Simulation summary

Within r2SCAN with hybrid band edges, an a-Ta0.6Si0.4O1.67N0.42 gate dielectric on GaN (remark: a learned potential made the glass) is found to have a hole tunneling barrier of 0.525 eV.
Within r2SCAN meta-GGA, the Ge/Si(111) heterojunction with O incorporated interstitially at the interface (areal density 1.95 × 10¹⁴ cm⁻²) is found to have an interfacial segregation energy (Si bulk reference) of -0.01 eV, an interfacial segregation energy (Ge bulk reference) of -1.39 eV, an impurity energy in bulk germanium relative to bulk silicon of 1.38 eV and an impurity-induced band-offset change (Ge minus Si) of -0.03 eV.